DFT results

Calculations on Ag2HgSiTe3Se in Cm, #8 with r²SCAN+rVV10 yield an elastic constant (C44) of 17.8 GPa, an elastic constant (C55) of 19.7 GPa, an elastic constant (C66) of 8.8 GPa, an elastic constant (C15) of -0.5 GPa, an elastic constant (C25) of 1.5 GPa and an elastic constant (C35) of 0.0 GPa. With r²SCAN+rVV10, we obtain for Rb2NaZnCl5 in Cmc2_1, #36 an electron effective mass of 0.56 m_e. Calculations on NiCu12Au3 in P4/mmm with r2SCAN meta-GGA yield a states at Fermi level with spin-orbit coupling of 0.24 per eV per atom. Calculations on Hf10Ga6N in P-31m, #162 with r2SCAN meta-GGA yield a field gradient Vzz (Ga) of 6.08 ×10²¹ V/m², a field gradient's asymmetry (Ga) of 0.06, a quadrupole coupling size (Ga) of 25.1 MHz, a highest NQR line (Ga) of 12.6 MHz, a field gradient Vzz (N) of 0.20 ×10²¹ V/m² and a field gradient's asymmetry (N) of 0.00. Calculations on ScMgPt6 in P4/mmm, #123 with r2SCAN meta-GGA yield a permittivity at 633 nm (ε1) of 5.1 and a permittivity at 633 nm (ε2) of 21. With r2SCAN meta-GGA, we obtain for MnAsTe in P2_1/c, #14 a formation energy of -0.30 eV/atom. With r2SCAN meta-GGA, we obtain for Mo5GeB2 in I4/mcm a unscreened plasma energy of free electrons of 4.82 eV, a lowest plasmon of 23.53 eV, a plasmonic quality −ε1/ε2 at 633 nm of 0.41, a sunlight absorbed by an opaque piece of 34 %, a daylight through a 10 nm film of 28 % and a width of hyperbolic range of 0.00 eV. With r²SCAN+U+rVV10, we obtain for RbMnBr3 in P6_3/mmc, #194 an energy above hull of 0.0 meV/atom and a density of 4.13 g/cm³. As measured, RbMnBr3 (P63/mmc) has a density of 3.98 g/cm³ (CsNiCl3 type, 298 K, pycnometry). With r2SCAN meta-GGA, we obtain for MgZn2Al in Cmcm, #63 an interband ε2 (3 eV) of 13 and an interband ε2 (5 eV) of 2.0. Calculations on NiRu2PtAl4 in R-3m, #166 with r2SCAN meta-GGA yield a states at the Fermi level per eV per atom of its element (Ni 3d) of 0.58, a states at the Fermi level per eV per atom of its element (Ru 4d) of 0.67, a states at the Fermi level per eV per atom of its element (Pt 5d) of 0.25 and a states at the Fermi level per eV per atom of its element (Al 3p) of 0.15. With r²SCAN+rVV10, we obtain for Sr2CaPt in Cmcm, #63 an interband ε2 (0.5 eV) of 72, an interband ε2 (0.75 eV) of 41, an interband ε2 (1 eV) of 32, an interband ε2 (1.25 eV) of 18, an interband ε2 (1.5 eV) of 13 and an interband ε2 (2 eV) of 9.0. Calculations on NiCr11S16 in C2/m, #12 with r2SCAN meta-GGA yield a site moments (Ni) of -1.28 μB. With r²SCAN+U, we obtain for SrFe3(P2O7)2 in P2_1/c, #14 a shear modulus of 48.7 GPa, a Young's modulus of 125 GPa, a Poisson ratio of 0.28, a density of 3.83 g/cm³, a hydrostatic bulk modulus of 94.3 GPa and a universal anisotropy index of 0.15. With r²SCAN + spin-orbit coupling, we obtain for BaGeTeO6 in P312, #149 a valence spin splitting of 25 meV and a conduction spin splitting of 0.00 meV. Calculations on Fe3GeTe2 in P6_3/mmc, #194 with r²SCAN+rVV10 yield a mean Bader basin volume (Fe) of 11.4 Å³, a mean Bader basin volume (Ge) of 15.3 Å³ and a mean Bader basin volume (Te) of 33.5 Å³. With HSE06 hybrid DFT, we obtain for Cu2Fe5(PO4)6 in P-1, #2 a sizes of the largest moments within atomic spheres (Fe) of 4.01 μB, a sizes of the largest moments within atomic spheres (Cu) of 0.78 μB and a sizes of the largest moments within atomic spheres (O) of 0.12 μB.